DFT results

With r²SCAN+rVV10, we obtain for the reaction [C4H9S]* + AlMe2(OiPr) → Me* + [C4H9S]AlMe(OiPr)* (AlMe2(OiPr) = isopropoxodimethylaluminium) at a full inhibitor layer of butanethiol (bound by BuSH → C4H9S* + ½ H2; 5.7 per nm²), less one molecule per cell, on bare Ru(0001) surface (slab cell with a surface area of 1.57 nm²) a reacting Al-S distance at the transition state of 2.96 Å, a reacting Al-C distance at the transition state of 2.58 Å, a reacting C-Ru distance at the transition state of 3.56 Å and a reacting S-Ru distance at the transition state of 2.34 Å.
Calculations on the reaction [C4H9S]* + AlMe3 → Me* + [C4H9S]AlMe2 (AlMe3 = trimethylaluminium) at a full inhibitor layer of butanethiol (bound by BuSH → C4H9S* + ½ H2; 6.1 per nm²), less one molecule per cell, on bare Cu(111) (1.48 nm² cell) with r²SCAN+rVV10 yield a reacting Al-S distance at the transition state of 3.13 Å, a reacting Al-C distance at the transition state of 3.19 Å and a reacting C-Cu distance at the transition state of 2.09 Å.